First-principles data

According to r²SCAN+rVV10, TaCr2S6 (C2/m) has a mass density of 4.745 g cm⁻³, a mean distance to the closest neighbouring atom of 2.384 Å, a unit cell dimension a of 12.64 Å, a b of 3.418 Å, a c-axis lattice parameter of 8.029 Å and a lattice angle β of the conventional cell of 105.7 deg.

According to r2SCAN meta-GGA, Ti2Ta (Cmcm) has a mass density of 8.716 g cm⁻³, a mean distance to the closest neighbouring atom of 2.773 Å, a unit cell dimension a of 8.417 Å, a b of 5.301 Å, a c-axis lattice parameter of 4.725 Å and a mean Ta-site bond distance (CN = 12) of 2.926 Å.

At the r2SCAN meta-GGA level, YInN2 (I4_1/amd) shows a mass density of 7.005 g cm⁻³, a mean distance to the closest neighbouring atom of 2.313 Å, a unit cell dimension a of 4.853 Å, a c-axis lattice parameter of 9.329 Å and a mean Y-site bond distance (CN = 6) of 2.408 Å.

At the r2SCAN meta-GGA level, WIn2PO8 (Cmmm) shows a mass density of 7.229 g cm⁻³, a mean distance to the closest neighbouring atom of 1.835 Å, a unit cell dimension a of 6.491 Å, a b of 6.693 Å, a c-axis lattice parameter of 6.054 Å and a mean P-site bond distance (CN = 6) of 1.750 Å.

According to r2SCAN meta-GGA, VZrTaO6 (P4_2nm) has a mass density of 6.632 g cm⁻³, a mean distance to the closest neighbouring atom of 2.003 Å, a unit cell dimension a of 4.742 Å, a c-axis lattice parameter of 9.334 Å and a mean Zr-site bond distance (CN = 6) of 2.098 Å.

At the r2SCAN meta-GGA level, Mg3Zn3S2TeSe3 (Cm) shows a mass density of 3.977 g cm⁻³, a mean distance to the closest neighbouring atom of 2.448 Å, a unit cell dimension a of 17.81 Å, a b of 4.101 Å, a c-axis lattice parameter of 8.204 Å and a lattice angle β of the conventional cell of 103.5 deg.

According to r2SCAN meta-GGA, ordered Mg0.8Zn0.2S (R3m) has a mass density of 2.433 g cm⁻³, a mean distance to the closest neighbouring atom of 2.413 Å, a unit cell dimension a of 3.962 Å, a c-axis lattice parameter of 48.64 Å and a mean Mg-site bond distance (CN = 4) of 2.440 Å.

At the r2SCAN meta-GGA level, SrMgAg2Si2 (P-3m1) shows a mass density of 5.114 g cm⁻³, a mean distance to the closest neighbouring atom of 2.730 Å, a unit cell dimension a of 4.396 Å, a c-axis lattice parameter of 7.446 Å and a mean Ag-site bond distance (CN = 7) of 2.737 Å.

At the r2SCAN meta-GGA level, WPtAu (I4mm) shows a mass density of 19.91 g cm⁻³, a mean distance to the closest neighbouring atom of 2.740 Å, a unit cell dimension a of 2.812 Å, a c-axis lattice parameter of 12.15 Å and a mean Au-site bond distance (CN = 12) of 2.876 Å.

According to r2SCAN meta-GGA, HfO2 (Pbcn) has a mass density of 9.508 g cm⁻³, a mean distance to the closest neighbouring atom of 2.036 Å, a unit cell dimension a of 4.903 Å, a b of 5.742 Å, a c-axis lattice parameter of 5.223 Å and an average distance d_avg from Hf to the 6 nearest atoms of 2.095 Å. As measured, HfO2 (phase not stated) has a density of 10.2 g/cm³.

At the r2SCAN meta-GGA level, KInW2O8 (P-3m1) shows a mass density of 5.050 g cm⁻³, a mean distance to the closest neighbouring atom of 1.887 Å, a unit cell dimension a of 5.853 Å, a c-axis lattice parameter of 7.199 Å and a mean K-site bond distance (CN = 20) of 3.367 Å.

At the r²SCAN+rVV10 level, Sn2PtS3Te3 (P3m1) shows a mass density of 6.532 g cm⁻³, a mean distance to the closest neighbouring atom of 2.686 Å, a unit cell dimension a of 3.850 Å, a c-axis lattice parameter of 18.05 Å and a mean Pt-site bond distance (CN = 3) of 2.505 Å.

At the r2SCAN meta-GGA level, Ca3Au2 (P-3m1) shows a mass density of 6.128 g cm⁻³, a mean distance to the closest neighbouring atom of 3.073 Å, a unit cell dimension a of 5.010 Å, a c-axis lattice parameter of 6.409 Å and a mean Au-site bond distance (CN = 11) of 3.267 Å.

According to r2SCAN meta-GGA, VCrIr3Mn3 (P-6m2) (remark: doubtful: two programs disagree under PBEsol) has a mass density of 14.12 g cm⁻³.

At the r2SCAN meta-GGA level, IrGe (P2_13) shows a mass density of 15.12 g cm⁻³, a mean distance to the closest neighbouring atom of 2.550 Å, a unit cell dimension a of 4.882 Å and a mean Ir-site bond distance (CN = 13) of 2.813 Å.

According to r2SCAN meta-GGA, ZrMoN (P31m) has a mass density of 8.082 g cm⁻³, a mean distance to the closest neighbouring atom of 2.144 Å, a unit cell dimension a of 5.338 Å, a c-axis lattice parameter of 5.025 Å and a mean Zr-site bond distance (CN = 3) of 2.258 Å.